Simulation summary

| formula | symmetry | system | functional | remark | result |
|---|---|---|---|---|---|
| a-SiO2 (4.1 OH/nm²) | - | surface O atom (bonded to Si, and to Nb of the adsorbate; 0.2 Å below the adsorbate-free surface's top heavy atom) beside the adsorbed product of the step O-H* + O-NbF4* → (O)2NbF3* + HF (earlier: NbF5 monomer binds at O-H and loses F as HF), coverage 0.69 × 10¹⁴ cm⁻² | HSE06 ΔSCF on r2SCAN+rVV10 geometries | its lab check passed, but had no case like this; one small patch, and a learned potential made the glass; the surface is metastable, as it has a lower form; the product may have lower forms | O 1s binding energy (referenced to the vacuum level of the adsorbate-free surface, calibrated to one measured line) 538.16 eV; oxygen 1s core-electron binding energy shift (ΔCEBE) from the same level in the substrate -0.01 eV |
| (Sc,V)-codoped Hf0.5Zr0.5O2 in the non-polar Pbcn phase, with Sc on 9.38% and V on 9.38% of cation sites | - | σ = 0, single SQS configuration, Hf13Zr13Sc3V3O64 | r2SCAN+rVV10 | not checked against measurements | smallest pseudocubic lattice constant 4.905 Å; intermediate pseudo-cubic cell parameter 5.155 Å; longest pseudocubic axis 5.657 Å |
| RuAl(110) slab, initially bare, with N surface coverage of 8.0 atoms per square nanometre | - | cell area 1.00 nm² | r2SCAN+rVV10 | a rebuilt layer, which a real surface needn't reach; r2SCAN+rVV10's magnetism here may be an artefact; this method missed its lab check on level shifts | WF 4.74 eV; work function change relative to the unmodified surface -0.09 eV |
| reaction Ni(tmeda)Cl2* → Ni(tmeda)Cl* + Cl* on Al/Ni-terminated NiAl(110) precovered with 6.1 Cl per nm² | - | 1.64 nm² cell, tmeda: tetramethylethylenediamine | harmonic transition-state theory on optB88-vdW//rev-vdW-DF2 | the same calculation in rev-vdW-DF2 missed its lab check on clean surfaces' barriers; the barrier may be too high, as the path starts above the reactants' lowest state; the layer rearranges into a higher form than its reference, and a lower one may exist; the search may have missed a lower arrangement of the layer; no saddle was found on the path; may be too fast, as any rise to the separated fragments isn't counted | log10(k_1/s⁻¹), forward step, T = 200 °C 6.6; log10(k_1/s⁻¹), forward step, T = 300 °C 7.9; log10(k_1/s⁻¹), forward step, T = 400 °C 8.8 |
| NbN | P-6m2 | Cr migration by the vacancy mechanism, on Nb's site, paired with a vacancy of Nb | RPBE on r2SCAN geometries | the same calculation in r2SCAN missed its lab check | extrinsic diffusion activation energy (fixed vacancy concentration) 2.50 eV |
| magnesium cadmium telluride (Mg3CdTe4) | P-43m, No. 215 | substitutional Sb impurity at the Te site (SbTe), atomically ordered alloy, growth limit most favourable to defect formation, antimony and tellurium chemical potentials of 0 and -0.87 eV, respectively, measured from the elements | r2SCAN+rVV10 with HSE06 band edges | not checked against measurements | formation energy E_f of the defect with charge +3 for a Fermi level at the top of the valence band 0.97 eV; formation energy E_f of the defect with charge +2 for a Fermi level at the top of the valence band 0.99 eV; formation energy E_f of the defect with charge +1 for a Fermi level at the top of the valence band 1.19 eV; formation energy E_f of the defect with charge 0 for a Fermi level at the top of the valence band 1.55 eV; formation energy E_f of the defect with charge -1 for a Fermi level at the top of the valence band 2.54 eV; formation energy (E_F = E_g/2) 1.16 eV |
| non-crystalline In–Ga–Zn oxide with [In]:[Ga]:[Zn] = 2:3:1 | - | H atom (neighbours Ga at 1.62 Å (which has 3 O), Ga at 1.98 Å (4 O); nearest O at 2.58 and 2.62 Å) at an O vacancy holding one H (charge 0; as H on metal; the missing O was bonded to 1 In and 2 Ga; nearest metals Ga at 1.8 Å, Ga at 2.0 Å, In at 2.5 Å, In at 2.6 Å and Ga at 3.5 Å) | HSE06 on r2SCAN geometries | not checked against measurements; a learned potential made the glass; it may ionize in a larger cell; this form is never the stable one in HSE06 | isotropic hyperfine constant A_iso of ¹H 13.4 MHz; ¹H A-tensor principal value (smallest by absolute value) 10.4 MHz; principal value of A(¹H) with the second-largest magnitude 10.7 MHz; ¹H hyperfine interaction along the principal axis of strongest coupling 19.0 MHz |
| amorphous HfO2 surface with F at an areal density of 6.7 atoms/nm² | - | surface Hf atom (bonded to 5 O and F, and to F of the adsorbate; 3.1 Å below the adsorbate-free surface's top heavy atom) beside intact adsorbed BF3, coverage 0.84 × 10¹⁴ cm⁻² | r2SCAN ΔSCF on r2SCAN+rVV10 geometries | its lab check passed, but had no case like this; one small patch, and a learned potential made the glass; the surface is metastable, as it has a lower form; its calibration, in a metal, may not carry over; less sure for a transition metal in a compound | Hf 4f7/2 binding energy (referenced to the vacuum level of the adsorbate-free surface, calibrated to one measured line) 22.79 eV |
| (0001)-oriented β-Si3N4 covered by NH2 and NH species at respective areal densities of 6.0 and 6.0 per nm² | - | etch step (*N)2(*NH)GeF + HCl(g) → (*N)2GeClF···*NH2 (HCl adding across the Ge-N back bond (to *NH); Ge in place of the reacting Si atom), in-plane cell area of 1.50 nm² | RPBE//r2SCAN+rVV10 | not checked against measurements; a proton is already shared or passed in the adsorbed state | E_ads of the reactant (negative if bound) -0.49 eV |
| Ga2O3 in the amorphous phase | - | Ga atom (bonded to 4 O; 3.50 Å from the defect) at an O vacancy with one H 3.0 Å away (charge -1; as H on metal; the missing O was bonded to 3 Ga; the metals nearest to the vacant site are Ga at 1.0 Å, Ga at 1.8 Å, Ga at 2.5 Å, Ga at 3.0 Å and Ga at 3.2 Å) | r²SCAN | such values missed their lab check; a learned potential made the glass; metals trap two of the electrons; includes a lasting rearrangement of the glass; the sign means little, as η is near 1 | ⁷¹Ga QCC (C_Q) 12.7 MHz; quadrupole asymmetry parameter η 0.99 |
| first intermediate in the wet F⁻ etch of SiO2, cleaving the Si-O bond of the cluster model SiF3-OSi(OH)3 in aqueous solution | - | 4 further explicit waters, etchant at 1 mol/L, associative path; at this point: adduct | B3LYP-D4/C-PCM | - | Si–O(leaving group) distance 1.631 Å |
| the gas-phase ligand exchange WBr5 + Al(CH3)2Cl → WBr4Cl + Al(CH3)2Br | - | - | r2SCAN-D4//ωB97X-D3(BJ) | not checked against measurements; strong spin-orbit coupling is left out | enthalpy of reaction at 298 K 0.5 kJ mol⁻¹ |